DFT results

Formula	System	Functional	Remark	Result
reaction Rh(EtCp)(chd)* + O* → Rh(cyclo[CH2CHCHCHCHCH])(EtCp)* + OH* on Rh(111)	chd: 1,3-cyclohexadiene	r2SCAN+rVV10//rev-vdW-DF2	this method puts whole depositions too far uphill; the slab's lower magnetic state isn't used	reaction energy relative to isolated adsorbed species, without coadsorbate interactions -2.30 eV
Ga2O3 with an amorphous structure	O atom (neighbours Ga at 1.89 Å (which has 4 O), Ga at 1.95 Å (4 O), Ga at 1.99 Å (5 O); H at 1.54 Å; 1.54 Å from the defect) with the most spin in its sphere at interstitial H (charge 0; as H on metal; nearest metals Ga at 1.8 Å, Ga at 1.9 Å, Ga at 2.4 Å, Ga at 2.9 Å and Ga at 3.0 Å)	LAK on r2SCAN geometries	a learned potential made the glass; the structure isn't a minimum in HSE06; this form is never the stable one in HSE06	one-third of the trace of the ¹⁷O hyperfine tensor -175 MHz; smallest-magnitude ¹⁷O A-tensor principal component -132 MHz; oxygen-17 principal hyperfine parameter A of intermediate magnitude -132 MHz; principal ¹⁷O hyperfine coupling constant of largest magnitude -260 MHz